According to DFT (r2SCAN), a defect pair of a substitutional nitrogen impurity at the oxygen site and a substitutional aluminum impurity at the zirconium site in ordered Hf0.5Zr0.5O2 (Pc, no. 7) (polar orthorhombic phase, Hf and Zr in alternate (001) planes, charge +1, at a 3-fold site of O, C1 symmetry, local vibrational mode: the only one, mainly a stretch of O-N) (remark: its lab check passed, but had no case like this) has a wave number within the harmonic approximation of 919 cm⁻¹, a localised-mode wavenumber in the harmonic approximation for ¹⁵N rather than ¹⁴N on the defect's N site of 904 cm⁻¹ and a ¹⁸O-labelled mode wavenumber in the harmonic approximation (label replacing one ¹⁶O at 1.43 Å from the N of the defect) of 894 cm⁻¹. According to transition-state theory on rev-vdW-DF2//r2SCAN+rVV10, the reaction N-H* + TiF4 → N-TiF3* + HF (first ligand exchange) on β-Si3N4(0001) terminated with 6.0 NH2 and 6.0 NH groups per nm² (1.50 nm² supercell) (remark: r2SCAN+rVV10 missed its lab check on barriers; the products lie above the transition state) has a log10 of the first-order rate constant in s⁻¹ for barrier crossing from the adsorbed state at 400 °C of 4.3.